gas-phase reaction TeH(OEt) → TeH2 + MeCHO by transition-state theory on PBE0-D3(BJ) (remark: not checked against measurements) -> log10 of the HPL rate constant k∞ in s⁻¹ at 200 °C -13.4, log10 of the HPL rate constant k∞ in s⁻¹ at 300 °C -8.7, log10 of the HPL rate constant k∞ in s⁻¹ at 400 °C -5.4
gas-phase reaction W(OEt)6 → WH(OEt)5 + MeCHO by transition-state theory on PBE0-D3(BJ) (remark: not checked against measurements) -> log10 of the HPL rate constant k∞ in s⁻¹ at 200 °C -11.4, log10 of the HPL rate constant k∞ in s⁻¹ at 300 °C -7.2, log10 of the HPL rate constant k∞ in s⁻¹ at 400 °C -4.2
gas-phase reaction GeH3(OiPr) → GeH3(OH) + propene by transition-state theory on PBE0-D3(BJ) (remark: not checked against measurements) -> log10 of the HPL rate constant k∞ in s⁻¹ at 200 °C -14.0, log10 of the HPL rate constant k∞ in s⁻¹ at 300 °C -9.1, log10 of the HPL rate constant k∞ in s⁻¹ at 400 °C -5.7
the gas-phase reaction ZrCp(OtBu)3 → ZrCp(OH)(OtBu)2 + Me2C=CH2 by transition-state theory on ωB97M(2)//PBE0-D3(BJ) (remark: not checked against measurements) -> log10 of the HPL rate constant k∞ in s⁻¹ at 200 °C -15.0, log10 of the HPL rate constant k∞ in s⁻¹ at 300 °C -10.1, log10 of the HPL rate constant k∞ in s⁻¹ at 400 °C -6.6
gas-phase reaction Sb(vinyl)3 → SbH(vinyl)2 + C2H2 by transition-state theory on CCSD(T)//PBE0-D3(BJ) (remark: not checked against measurements) -> log10 of the HPL rate constant k∞ in s⁻¹ at 200 °C -19.3, log10 of the HPL rate constant k∞ in s⁻¹ at 300 °C -13.4, log10 of the HPL rate constant k∞ in s⁻¹ at 400 °C -9.3
the gas-phase reaction SnH3(OH) → SnH2 + H2O by transition-state theory on r²SCAN-D4//PBE0-D3(BJ) (remark: not checked against measurements) -> log10 of the HPL rate constant k∞ in s⁻¹ at 200 °C -7.3, log10 of the HPL rate constant k∞ in s⁻¹ at 300 °C -3.7, log10 of the HPL rate constant k∞ in s⁻¹ at 400 °C -1.1
gas-phase reaction GeH3(OiPr) → GeH2 + iPrOH by transition-state theory on ωB97M-V//PBE0-D3(BJ) (remark: not checked against measurements) -> log10 of the HPL rate constant k∞ in s⁻¹ at 200 °C -12.6, log10 of the HPL rate constant k∞ in s⁻¹ at 300 °C -8.0, log10 of the HPL rate constant k∞ in s⁻¹ at 400 °C -4.8
gas-phase reaction V(OiPr)4 → V(OH)(OiPr)3 + propene by transition-state theory on PBE0-D3(BJ) (remark: not checked against measurements) -> log10 of the HPL rate constant k∞ in s⁻¹ at 200 °C -13.3, log10 of the HPL rate constant k∞ in s⁻¹ at 300 °C -8.5, log10 of the HPL rate constant k∞ in s⁻¹ at 400 °C -5.1
gas-phase reaction BH2(OH) → BH + H2O by transition-state theory on r²SCAN-D4//PBE0-D3(BJ) (remark: not checked against measurements; the saddle lies below the separated products; the program warned about an electronic state) -> log10 of the HPL rate constant k∞ in s⁻¹ at 200 °C -39.2, log10 of the HPL rate constant k∞ in s⁻¹ at 300 °C -29.4, log10 of the HPL rate constant k∞ in s⁻¹ at 400 °C -22.5
the gas-phase reaction SiH3(nPr) → SiH4 + propene by transition-state theory on CCSD(T)//PBE0-D3(BJ) (remark: not checked against measurements) -> log10 of the HPL rate constant k∞ in s⁻¹ at 200 °C -22.6, log10 of the HPL rate constant k∞ in s⁻¹ at 300 °C -16.4, log10 of the HPL rate constant k∞ in s⁻¹ at 400 °C -12.0
gas-phase reaction Cu(OiPr) → Cu(OH) + propene by transition-state theory on CCSD(T)//ωB97M-V (remark: not checked against measurements) -> log10 of the HPL rate constant k∞ in s⁻¹ at 200 °C -11.6, log10 of the HPL rate constant k∞ in s⁻¹ at 300 °C -7.2, log10 of the HPL rate constant k∞ in s⁻¹ at 400 °C -4.0
gas-phase reaction MoHF5 → MoF4 + HF by transition-state theory on ωB97M-V//PBE0-D3(BJ) (remark: not checked against measurements; the products need a change of spin) -> log10 of the HPL rate constant k∞ in s⁻¹ at 200 °C 6.5, log10 of the HPL rate constant k∞ in s⁻¹ at 300 °C 7.7, log10 of the HPL rate constant k∞ in s⁻¹ at 400 °C 8.6
the gas-phase reaction ZnH(NiPr2) → Zn + HNiPr2 by transition-state theory on ωB97M(2)//PBE0-D3(BJ) (remark: not checked against measurements) -> log10 of the HPL rate constant k∞ in s⁻¹ at 200 °C -16.9, log10 of the HPL rate constant k∞ in s⁻¹ at 300 °C -11.6, log10 of the HPL rate constant k∞ in s⁻¹ at 400 °C -7.9
gas-phase reaction BiH2(tBu) → BiH + isobutane by transition-state theory on r²SCAN-D4//PBE0-D3(BJ) (remark: not checked against measurements; the products need a change of spin) -> log10 of the HPL rate constant k∞ in s⁻¹ at 200 °C -2.1, log10 of the HPL rate constant k∞ in s⁻¹ at 300 °C 0.7, log10 of the HPL rate constant k∞ in s⁻¹ at 400 °C 2.6
the gas-phase reaction InMe2(NEt2) → InMe2(NHEt) + C2H4 by transition-state theory on CCSD(T)//PBE0-D3(BJ) (remark: not checked against measurements) -> log10 of the HPL rate constant k∞ in s⁻¹ at 200 °C -15.5, log10 of the HPL rate constant k∞ in s⁻¹ at 300 °C -10.4, log10 of the HPL rate constant k∞ in s⁻¹ at 400 °C -6.8
the gas-phase reaction Mg(NiPr2)2 → MgH(NiPr2) + iPrN=CMe2 by transition-state theory on r²SCAN-D4//PBE0-D3(BJ) (remark: not checked against measurements; the saddle lies below the separated products) -> log10 of the HPL rate constant k∞ in s⁻¹ at 200 °C 1.3, log10 of the HPL rate constant k∞ in s⁻¹ at 300 °C 3.4, log10 of the HPL rate constant k∞ in s⁻¹ at 400 °C 4.9